DFT results

A boron substitutional neighboring a sulfur substitutional (BGe–SGe) in diamond-cubic Ge [Fd-3m] (at the measured lattice, charge 0, spin 1/2, about Cs symmetry, nucleus: Ge with 4 Ge at 2.44 to 2.45 Å, 3.95 Å from the atom with the most spin) was studied in r2SCAN on HSE06 geometries (remark: the isotropic part lacks core polarization), where its ⁷³Ge Fermi contact hyperfine interaction equals -21.0 MHz and its ⁷³Ge axial hyperfine parameter b (defined by A∥ = a + 2b) equals -1.92 MHz.
Within PBEsol on HSE06 geometries, yttrium at the germanium position (YGe) in tetragonal GeO2 (charge +1, spin 1, about C2v symmetry, nucleus: Ge with 6 O at 1.88 to 1.92 Å, 4.3 Å from the atom with the most spin, mean of 4 alike) (remark: not a gapped ground state in this method; the isotropic part lacks core polarization) is found to have a ⁷³Ge Fermi contact hyperfine interaction of 0.94 MHz and a ⁷³Ge axial hyperfine parameter b (defined by A∥ = a + 2b) of -0.02 MHz.
Germanium at the lanthanum position (GeLa) in A-type La2O3 (charge 0, spin 1/2, about C3v symmetry, nucleus: Ge with 4 O at 1.89 to 1.93 Å, part of the defect and with the most spin) was studied in r2SCAN on HSE06 geometries (remark: this charge is never the stable one; the isotropic part lacks core polarization), where its ⁷³Ge Fermi contact hyperfine interaction equals -688 MHz and its ⁷³Ge axial hyperfine parameter b (defined by A∥ = a + 2b) equals -12.2 MHz.
Within r2SCAN on HSE06 geometries, mercury at the silicon position (HgSi) in zinc-blende SiGe (an ordered alloy, charge -1, spin 1/2, about Cs symmetry, nucleus: Ge with 4 Si at 2.39 to 2.40 Å, 3.82 Å from the atom with the most spin) (remark: sensitive to the k-mesh; the isotropic part lacks core polarization) is found to have a ⁷³Ge Fermi contact hyperfine interaction of -7.73 MHz and a ⁷³Ge axial hyperfine parameter b (defined by A∥ = a + 2b) of -1.88 MHz.
Within DD-PBE0 on HSE06 geometries, germanium at the aluminum position neighboring germanium at the aluminum position (GeAl–GeAl) in wurtzite AlN (charge +1, spin 1/2, about Cs symmetry, nucleus: Ge with 4 N at 1.82 to 1.89 Å, part of the defect, 3.22 Å from the atom with the most spin) (remark: this charge is never the stable one; rough, as it's sensitive to the k-mesh; the isotropic part lacks core polarization) is found to have a ⁷³Ge Fermi contact hyperfine interaction of -3.14 MHz and a ⁷³Ge axial hyperfine parameter b (defined by A∥ = a + 2b) of -1.29 MHz.